Hf3TaO7N (P1) / r²SCAN / formation enthalpy -3.35 eV per atom
Li5CuS3 (P3m1) / HSE06 / formation enthalpy -1.27 eV per atom
RbCd4S4Br (P3m1) / r²SCAN / formation enthalpy -0.98 eV per atom
Na4FeO2F3 (R-3m) / r2SCAN+U / formation enthalpy -2.48 eV per atom
PrCo4B (P6/mmm) / PBE / formation enthalpy -0.19 eV per atom
LaZrN2I (Cmcm) / r2SCAN+rVV10 / formation enthalpy -1.70 eV per atom
SrScCl5 (P212121) / r²SCAN / formation enthalpy -2.58 eV per atom
LiZn4N3 (Imm2) / r²SCAN / formation enthalpy -0.07 eV per atom
MgNiGe (F-43m) / r²SCAN / formation enthalpy -0.22 eV per atom
LaPtI (P4/nmm) / PBE / formation enthalpy -1.25 eV per atom
Cs2V2HBr5 (Amm2) / r2SCAN+U / formation enthalpy -1.38 eV per atom
TaSCl (R3m) / r2SCAN+rVV10 / formation enthalpy -1.37 eV per atom
AgB6S3 (R-3) / PBE / formation enthalpy -0.17 eV per atom
Gd3Ta4Ge4 (I4/mmm) / r²SCAN / formation enthalpy -0.64 eV per atom
RbMn2Be2As3 (P4mm) / r2SCAN+rVV10 / formation enthalpy -0.42 eV per atom
cubic perovskite RbCdF3 / r²SCAN / formation enthalpy -2.71 eV per atom
Sr3Ca2N10 (C2/m) / PBE / formation enthalpy -0.47 eV per atom
Li2Co5O8 (C2/m) / r2SCAN+U / formation enthalpy -1.45 eV per atom
Cs2Co2O5 (C2) / r2SCAN+U / formation enthalpy -1.21 eV per atom
KInS2 (I-42d) / PBE / formation enthalpy -0.93 eV per atom
CdNiF5 (C2/c) / r2SCAN+U / formation enthalpy -2.11 eV per atom
Cs3K2Co2F12 (Pm) / r2SCAN+U / formation enthalpy -2.62 eV per atom
KMoF4 (Cmcm) / r²SCAN / formation enthalpy -2.79 eV per atom
CaLuAlO4 (I4mm) / r²SCAN / formation enthalpy -3.46 eV per atom